r²SCAN predicts that a Ge dangling bond (backed by two Ge and one O) with added H near the interface of GeO2 on Ge(001) (0.8 Å into the Ge from interface 1) (remark: one site in one model; shallow levels aren't counted; a lower structure may be missing) has a stable charge across the gap of Ge of 0.00 e.